DFT results

Formula	Symmetry	System	Functional	Remark	Result
amorphous HfO2 with 6.7 OH per nm²	-	Hf atom (bonded to 4 I, and to 2 O of the surface) of intact adsorbed HfI4, coverage 0.84 per nm²	PBEsol ΔSCF on r2SCAN+rVV10 geometries	not checked against measurements; one small patch, and a learned potential made the glass; less sure for a transition metal in a compound	ΔBE(Hf 4f7/2) vs. gas-phase HfI4 (reference Hf bonded to 4 I) -1.98 eV
cleavage of the Si–Si bond in the Si cluster model SiH(SiH3)(OH)-SiH3 by aqueous F⁻	-	3 added explicit waters, c(etchant) = 1 mol/L, along the associative path	PBE0-D3(BJ)/SMD//B3LYP-D4	this method missed its lab check; in ωB97M-V/SMD it lies below a neighboring minimum, so is no barrier from that side	ΔG(separated reactants → H-transfer TS3) at 25 °C 51.0 kJ mol⁻¹
Co (0001) surface, no adsorbates	-	etch step CH3F(g) → CH3 (on 3 Co) + F (on 3 Co) (CH3F breaking its C-F bond), surface unit cell of 0.84 nm²	transition-state theory on RPBE//r2SCAN+rVV10	not checked against measurements	log10 of the rate per empty site in s⁻¹ for gas-phase reactant at 1 Torr crossing the barrier at 25 °C -18.2; log10 of the rate per empty site in s⁻¹ for gas-phase reactant at 1 Torr crossing the barrier at 250 °C -8.7; log10 of the rate per empty site in s⁻¹ for gas-phase reactant at 1 Torr crossing the barrier at 600 °C -3.3
cleavage of one H atom from adsorbed HfHN to form HfN* and H* on the Hf/N termination of HfN(100)	-	-	harmonic transition-state theory on optB88-vdW//rev-vdW-DF2	the same calculation in rev-vdW-DF2 missed its lab check on barriers; the program warned about an electronic state	log10 of the forward rate constant in s⁻¹ at 200 °C 5.0; log10 of the forward rate constant in s⁻¹ at 300 °C 6.4; log10 of the forward rate constant in s⁻¹ at 400 °C 7.4; log10 of the backward rate constant in site⁻¹ s⁻¹ at 300 °C and unit coverages 10.0
gaseous Si(NMe2)2	-	name: bis(dimethylamido)silicon	binary-encounter-Bethe (BEB) theory on Hartree-Fock orbitals with an ωB97M-V threshold	not checked against measurements	total electron-impact ionization cross section Q_ion(50 eV) 17.8 Å²; total electron-impact ionization cross section Q_ion(70 eV) 18.7 Å²; total electron-impact ionization cross section Q_ion(100 eV) 18.1 Å²; total electron-impact ionization cross section Q_ion(200 eV) 14.3 Å²; total electron-impact ionization cross section Q_ion(500 eV) 8.30 Å²; total electron-impact ionization cross section Q_ion(1000 eV) 5.01 Å²
Ru (elemental ruthenium)	P63/mmc	Ru-site Pt at an ⟨a⟩ edge dislocation of the prismatic slip system, slip vector 1/3⟨11-20⟩, slip plane (1-100), dislocation line parallel to [0001], linear defect density 1 per 8.5 Å	RPBE on PBEsol geometries	the same calculation in r2SCAN missed its lab check in other metals	E_b to the dislocation, positive if attractive 0.53 eV
amorphous 10:1:1 indium-gallium-zinc oxide	-	O atom (neighbours In at 2.22 Å (which has 4 O), In at 2.23 Å (5 O), In at 2.28 Å (5 O), In at 2.48 Å (6 O); 2.76 Å from the defect) at an O vacancy holding one H (charge 0; as H on metal; the missing O was bonded to 4 In; nearest metals In at 1.9 Å, In at 2.3 Å, Zn at 2.6 Å, In at 2.8 Å and In at 2.9 Å)	LAK on r2SCAN geometries	a learned potential made the glass; it may ionize in a larger cell; this form is never the stable one in HSE06	s-like net spin within the atom's PAW radius 0.006 electrons; p-orbital spin population in the atom's PAW sphere 0.083 electrons
interstitial B in a stack of monoclinic HfO2(001) between Ti3AlC(001) electrodes	-	in the electrode's outer plane at interface 1, 7.5×10¹³ per cm²	DFT (PBEsol)	one site in one model; the oxide holds a little charge at the Fermi level; only its sign was checked against measurements	shift of the metal/oxide barrier for electrons (positive toward higher effective work function) 0.07 eV
Au (gold)	Fm-3m	freestanding NW (wire axis ∥ [111], D = 1.31 nm), periodic cell of 55 atoms, current parallel to the wire, at 300 K	r2SCAN meta-GGA	not checked against measurements	ballistic quantum conductance at ΔE_F = -0.2 eV 7.07 G₀; ballistic quantum conductance at ΔE_F = -0.1 eV 7.49 G₀; ballistic quantum conductance at ΔE_F = +0.1 eV 12.8 G₀; ballistic quantum conductance at ΔE_F = +0.2 eV 11.0 G₀
NH2/NH-terminated amorphous Si3N4 (4.3 NH2/nm², 4.3 NH/nm²)	-	reaction [C2H3O2]* + Hf(MeCp)2Me2 → Me* + [C2H3O2]Hf(MeCp)2Me (Hf(MeCp)2Me2 = dimethylbis(methylcyclopentadienyl)hafnium) at a full inhibitor layer of acetic acid (bound by AcOH + NH2* → C2H3O2* + NH3; 4.3 per nm²), less one molecule per cell,, 1.16 nm² slab cell, gas phase at 10 Pa	transition-state theory on rev-vdW-DF2//r2SCAN+rVV10	not checked against measurements; from a constrained structure, not a true saddle; its edge-sharing tetrahedra may be unusually reactive; one patch of a glass that a learned potential made; the slab has a lower form; with estimated vibrations	base-10 logarithm of the reverse rate coefficient in s⁻¹ at 250 °C -10.5; log10 of the reaction probability per surface collision at 250 °C -15.8
H solute at the Σ9 (111)/(-1-15)[1-10] asymmetric tilt GB in fcc Cu	-	1.00 nm² per solute atom	r2SCAN meta-GGA	not checked against measurements	free-surface segregation energy of an interstitial solute in bulk copper (Cu), solute at its post-cleavage position without relocation (negative if favourable) -0.74 eV
interstitially incorporated Cu in amorphous As2Se3	-	most stable site in each amorphous cell, cell-averaged	HSE06 on r2SCAN geometries	not checked against measurements; a learned potential made the glass; the guest binds to a flaw of the glass in some cells	(+/-) defect level above the top of the valence band 0.97 eV
MgO(111) after surface hydroxylation, with 13.1 OH/nm² in bridging positions	-	surface Mg atom (bonded to 5 O; 1.1 Å below the adsorbate-free surface's top heavy atom; one of 3 alike) beside the adsorbed product of the step OH* + EtSH → SEt* + H2O, θ = 1.09 nm⁻²	PBEsol ΔSCF on r2SCAN+rVV10 geometries	its lab check passed, but had no case like this; the product may have lower forms	Mg 2p3/2 CLS relative to the substrate component 0.18 eV
amorphous SiO2 surface with an OH density of 4.1 nm⁻²	-	reaction Mo(CO)6 → Mo(CO)5* + CO at a full inhibitor layer of pivalic acid (bound by tBuCOOH + OH* → C5H9O2* + H2O; 2.8 per nm²), less one molecule per cell,, 1.45 nm² slab cell, gas phase at 10 Pa	transition-state theory on optB88-vdW//r2SCAN+rVV10	not checked against measurements; one patch of a glass that a learned potential made; the slab has a lower form; with estimated vibrations	log10 of the site-normalized net reaction rate in s⁻¹ at 150 °C, with competing channels neglected -6.0; log10 of the site-normalized net reaction rate in s⁻¹ at 250 °C, with competing channels neglected -4.8; log10 of the site-normalized net reaction rate in s⁻¹ at 350 °C, with competing channels neglected -4.0
3C-SiC	F-43m	Re on C's site	DD-RSH-CAM	-	emission bandwidth at 300 K for electron capture by a center of charge +2 0.37 eV
clean α-Al2O3(0001)	-	surface O atom (bonded to 3 Al, and to Si of the adsorbate; 0.1 Å below the adsorbate-free surface's top heavy atom; one of 3 alike) beside reacted SiF2 (split into Si (on O) and 2 × F (on Al)), θ = 0.73 nm⁻²	r2SCAN+rVV10	other products may be lower	minimum bond distance r_min(O–Al) 1.88 angstrom; O-Al bond length (max) 2.11 angstrom; surface–adsorbate O–Si bond length 1.81 angstrom